{"compound": "HfSn4Se9Te", "space_group": "P3m1", "method": "r2SCAN+rVV10", "remark": "without LO-TO splitting", "highest zone-center phonon [cm-1]": 258}
{"compound": "Sr4Au4As3P", "space_group": "Imm2", "system": "-1.5% biaxial strain in the (001) plane, other dimensions held", "method": "GGA-PBEsol", "remark": "without LO-TO splitting", "highest zone-center phonon [cm-1]": 312}
{"compound": "tetragonal Li2Na2SSe", "space_group": "P4mm, No. 99", "method": "PET-OMat-S (machine-learned potential)", "remark": "without LO-TO splitting", "highest zone-center phonon [cm-1]": 413}
{"compound": "tetragonal HfO10Ta2W", "space_group": "P4, No. 75", "system": "on the lattice of HfV2WO10", "method": "r²SCAN", "remark": "without LO-TO splitting", "highest zone-center phonon [cm-1]": 1013}